First-principles data

With TASK, we obtain for Pt on Si's site near the interface of pseudomorphic Si0.75Ge0.25 on Si(001) (2.1 Å deep in Si0.75Ge0.25, measured from interface 1, 4-fold coordinated by Si) (remark: one site in one model; shallow levels aren't counted) a thermodynamically stable charge state for EF at the Si0.75Ge0.25 valence band maximum of 0.00 e and a favored charge state under n-type-limit conditions, EF = EC of Si0.75Ge0.25 of -1 e.